Calculated properties

Compound; Symmetry; Case; Theory; Remark; Result
HF attack on a GeH3-SnH3 cluster representing GeSn with Ge–Sn bond rupture in aqueous medium; -; 3 further explicit waters, etchant at 1 mol/L, an alternative to the lowest path found, direct path with no adduct; r²SCAN-D4/SMD//B3LYP-D4; "this method missed its lab check; rough, as a constrained structure stands in for a saddle"; free energy of activation ΔG_act (25 °C, max. rise from reactants or any prior minimum) 139.4 kJ/mol
CH2NH2* dissociation to CH2* + NH2* on Mo3Si(110)-Si; -; -; rev-vdW-DF2; -; "C-N bond length in the transition state (breaking bond) 2.24 Å; rigid-slab imaginary frequency at the first-order saddle point, given as a positive number 283 cm^-1; total net Bader charge of the adsorbed species in the TS geometry -0.84 e; zero-point vibrational energy correction to the forward reaction barrier -0.15 eV"
the reaction NH2NH* → NHNH* + H* on Ir(111); -; -; harmonic transition-state theory on r²SCAN+rVV10//rev-vdW-DF2; the same calculation in rev-vdW-DF2 missed its lab check on barriers; "log10 kf(200 °C) in s⁻¹ 3.2; log10 kf(300 °C) in s⁻¹ 5.0; log10 kf(400 °C) in s⁻¹ 6.3; log10(k_rev/s⁻¹) at 300 °C, per site at unit coverages 5.3"
second intermediate in the aqueous cleavage of the Si-Si bond of SiH2F-SiH3 (a cluster model of silicon) by F⁻; -; "3 further explicit waters, etchant at 1 mol/L, associative path; at this point: with the bond broken and a new group on the center"; B3LYP-D4/C-PCM; -; distance between the central Si and the leaving Si 3.852 Å
amorphous Al2O3 with 7.2 F per nm²; -; "surface Al atom (bonded to 6 O; 5.5 Å below the adsorbate-free surface's top heavy atom) beside reacted XeF2 (split into Xe (with no bond to the surface) and 2 × F (on Al)), coverage 0.90 per nm²"; PBEsol ΔSCF on r²SCAN+rVV10 geometries; "its lab check passed, but had no case like this; one small patch, and a learned potential made the glass; the surface is metastable, as it has a lower form; other products may be lower"; binding energy offset of the aluminum 2p3/2 photoemission peak from the substrate's own peak -0.34 eV
PF2O(ads) → PFO(ads) + F(ads) on the Rh(111) surface; -; -; RPBE//rev-vdW-DF2; -; ETS − EIS, with the adsorbed reactant as initial state 1.27 eV
CH3CNCH2 adsorbed on Al-terminated θ-CuAl2(001); -; -; rev-vdW-DF2; -; "shortest adsorbate-to-substrate N–Al bond distance 2.00 Å; shortest adsorbate-to-substrate C–Al bond distance 2.07 Å; longest C–H bond in the adsorbed species 1.11 Å; longest C–N bond in the adsorbed species 1.42 Å; internal C-C bond length of the adsorbate 1.52 Å"
Al6Re; Cmcm, no. 63; Al on Re's site paired with one Re vacancy; DFT-PBEsol; not checked against measurements; binding energy for Re vacancy and Al on Re's site (isolated defects minus complex) 0.14 eV
CH2CC* → CH2C* + C* on Ru/Si-terminated RuSi(110) (CsCl structure); -; -; RPBE//rev-vdW-DF2; -; ETS − EIS, with the adsorbed reactant as initial state 1.86 eV
the reaction CCO* → CO* + C* on Ru(10-11); -; -; optB88-vdW//rev-vdW-DF2; the same calculation in rev-vdW-DF2 missed its lab check; ETS − EIS, with the adsorbed reactant as initial state 0.61 eV
gas-phase dissociative ionization e⁻ + SiMe2(OEt)2 → SiMe2(OEt) + OEt⁺ (rearranged) + 2 e⁻; -; -; PBE0-D3(BJ)//ωB97X-D3(BJ); not checked against measurements; thermochemical reaction threshold ΔE(0 K) 11.26 eV
zinc-blende InP; F-43m; As on In's site, in its lowest form at each charge; DFT-HSE06; -; elastic dipole P at charge 0, with Pij = P δij (positive for expansion of the host) 0.2 eV
single gas-phase pair of neutral H and Sb atoms; -; lowest electronic state found, positive if the Sb end is positive; scalar-relativistic r²SCAN; -; "dipole moment at R = 0.25 Å -0.23 D; dipole moment at R = 0.3 Å -0.24 D; dipole moment at R = 0.35 Å -0.26 D; dipole moment at R = 0.4 Å -0.29 D; dipole moment at R = 0.45 Å -0.37 D; dipole moment at R = 0.5 Å -0.47 D"
amorphous InGaZnO4; -; "O atom (bonded to 1 Ga and 2 Zn; 3.01 Å from the defect) at an O vacancy holding two H (charge 0; as two H on metals; the missing O was bonded to 1 In, 1 Ga and 1 Zn; nearest metals Ga at 1.8 Å, Zn at 2.2 Å, In at 2.3 Å, Zn at 2.8 Å and Ga at 3.6 Å)"; DFT-r2SCAN; "not checked against measurements; a learned potential made the glass; includes a lasting rearrangement of the glass; with the core hole its sign may differ"; "initial-state O 1s core-level binding energy shift relative to the O average in the defect-free film -0.14 eV; O 1s BE shift (initial state only, same atom, defective minus pristine) 0.31 eV"
LuNiPb; P-62m; r2SCAN structure; r²SCAN + Boltzmann transport with a constant mean free path; not checked against measurements; "transverse orbital magnetoresistance Δρ/ρ at Bλ = 100 T nm (averaged over three axes) 1.2 %; transverse orbital magnetoresistance Δρ/ρ at Bλ = 1000 T nm (averaged over three axes) 39 %; longitudinal orbital MR (three-axis average, field × mean free path = 100 T nm) 0.56 %; longitudinal orbital MR (three-axis average, field × mean free path = 1000 T nm) 15 %"
NbPd2; Immm; (110) top surface, current in that plane and perpendicular to [1-10], single crystal with fully diffuse surfaces; r²SCAN + a Boltzmann size-effect model; "not checked against measurements; its bulk resistivity comes from a calculation that missed its lab check"; "ρ_film (5 nm, 295 K) 35.9 μΩ cm; ρ_film (10 nm, 295 K) 28.2 μΩ cm; ρ_film (20 nm, 295 K) 24.3 μΩ cm"